DFT results

When Cl2Cs [I4/mmm] is calculated with r2SCAN+D4, the volume is 38.5 Å³ per atom.

We ran LDA on ordered GaP0.25Sb0.75 [P3m1] and found that its volume is 25.7 Å³ per atom.

When LaNi4Sn [Cmmm] is calculated with HSE12, the volume is 15.8 Å³ per atom.

When Cu2GaTi [F-43m] is calculated with r2SCAN+SOC, the volume is 13.4 Å³ per atom.